## hydroxylated α-cristobalite SiO2(101) (4.9 OH/nm², single silanols), etch step (*O)3Si(SH) + HF(g) + H2O(g) → (*O)3SiF + H2O(g) + H2S(g) (HF replacing SH, with H2O as the proton's relay), cell area 1.63 nm²
HSE06-D3(BJ)//r2SCAN+rVV10 results
remark: not checked against measurements
co-adsorption energy of the two reactant molecules (negative if bound): -1.32 eV

## (0001) face of beta-Si3N4 carrying 6.0 NH2 and 6.0 NH groups per square nanometer, etch step (*N)2(*NH)Ti(NH2) + HF(g) + H2O(g) → (*N)2(*NH)TiF + H2O(g) + NH3(g) (HF replacing NH2, with H2O as the proton's relay; Ti in place of the reacting Si atom), cell area 1.50 nm²
HSE06-D3(BJ)//r2SCAN+rVV10 with a ωB97M-V cluster correction results
remark: not checked against measurements; a proton is already shared or passed in the adsorbed state
co-adsorption energy of the two reactant molecules (negative if bound): -1.57 eV